First-principles data

* Ge(100)-(2×1) with each dimer capped by two H, one per atom, plus 18.8 adsorbed O per nm², reaction O(g) → O(surface), 1.28 nm² cell: rev-vdW-DF2//r2SCAN+rVV10 (remark: r2SCAN+rVV10 missed its lab check on metals; a rebuilt layer, which a real surface needn't reach) mean reaction energy between zero coverage and this coverage -5.65 eV
* F-adsorbed GaAs(110) (θ = 11.8 F/nm², initially adsorbate-free surface), reaction 1/2 F2(g) → F(surface), 1.35 nm² cell: r2SCAN+rVV10 (remark: this method missed its lab check on metals; a rebuilt layer, which a real surface needn't reach) mean reaction energy between zero coverage and this coverage -3.53 eV, ΔE_r averaged over the coverage interval starting at 8.9 nm⁻² and ending at this coverage -3.48 eV
* Ag(111) slab, initially bare, with O surface coverage of 1.2 atoms per square nanometre, reaction H2O(g) → O(surface) + H2(g), 0.86 nm² cell: rev-vdW-DF2//r2SCAN+rVV10 (remark: r2SCAN+rVV10 missed its lab check) mean reaction energy between zero coverage and this coverage 1.91 eV
* Si(111), with one OH on each top Si atom, after replacing 7.8 OH per nm² by F, reaction OH(surface) + HF(g) → F(surface) + H2O(g), 1.15 nm² cell: HSE06//r2SCAN+rVV10 (remark: r2SCAN+rVV10 missed its lab check on metals) mean reaction energy between zero coverage and this coverage -0.31 eV, ΔE_r averaged over the coverage interval starting at 5.2 nm⁻² and ending at this coverage -0.28 eV
* Br-adsorbed InP(110) (θ = 5.4 Br/nm², initially adsorbate-free surface), reaction Br(g) → Br(surface), 1.47 nm² cell: HSE06//r2SCAN+rVV10 (remark: r2SCAN+rVV10 missed its lab check on metals; a rebuilt layer, which a real surface needn't reach) mean reaction energy between zero coverage and this coverage -2.62 eV
* hydroxylated α-Al2O3(0001), with 15.3 bridging OH per nm², after replacing 10.2 OH per nm² by Br, reaction OH(surface) + HBr(g) → Br(surface) + H2O(g), 1.37 nm² cell: r2SCAN+rVV10 (remark: not checked against measurements; a rebuilt layer, which a real surface needn't reach) mean reaction energy between zero coverage and this coverage 0.49 eV, ΔE_r averaged over the coverage interval starting at 5.1 nm⁻² and ending at this coverage 0.53 eV
* 4H-SiC(0001), with one H on each top Si atom, after replacing 9.2 H per nm² by I, reaction H(surface) + 1/2 I2(g) → I(surface) + 1/2 H2(g), 0.98 nm² cell: HSE06//r2SCAN+rVV10 (remark: r2SCAN+rVV10 missed its lab check on metals; a rebuilt layer, which a real surface needn't reach; on the hexagonally stacked one of this polytype's two terraces) mean reaction energy between zero coverage and this coverage 0.43 eV
* Ru(10-10) slab, initially bare, with Br surface coverage of 4.4 atoms per square nanometre, reaction HBr(g) → Br(surface) + 1/2 H2(g), 0.92 nm² cell: RPBE//r2SCAN+rVV10 (remark: r2SCAN+rVV10 missed its lab check; r2SCAN+rVV10's magnetism here may be an artefact) mean reaction energy between zero coverage and this coverage -1.59 eV
* Co(0001) slab, initially bare, with H surface coverage of 28.5 atoms per square nanometre, reaction H(g) → H(surface), 0.63 nm² cell: RPBE//r2SCAN+rVV10 (remark: r2SCAN+rVV10 missed its lab check; a lower structure may exist; its electronic state is in doubt) mean reaction energy between zero coverage and this coverage -2.38 eV
* diamond(111), with one H on each top C atom, after adsorbing 1.1 O per nm², reaction H2O(g) → O(surface) + H2(g), 0.88 nm² cell: rev-vdW-DF2//r2SCAN+rVV10 (remark: r2SCAN+rVV10 missed its lab check on metals) mean reaction energy between zero coverage and this coverage 0.80 eV
* initially bare α-quartz SiO2(0001), closed by siloxane bridges, after adsorbing 7.0 HBr per nm², reaction HBr(g) → HBr(surface, split or whole), 1.44 nm² cell: rev-vdW-DF2//r2SCAN+rVV10 (remark: not checked against measurements; a rebuilt layer, which a real surface needn't reach) mean reaction energy between zero coverage and this coverage -0.55 eV, ΔE_r averaged over the coverage interval starting at 4.9 nm⁻² and ending at this coverage -0.20 eV
* Al(100) slab, initially bare, with Br surface coverage of 3.1 atoms per square nanometre, reaction HBr(g) → Br(surface) + 1/2 H2(g), 1.27 nm² cell: r2SCAN+rVV10 (remark: this method missed its lab check; a rebuilt layer, which a real surface needn't reach) mean reaction energy between zero coverage and this coverage -1.52 eV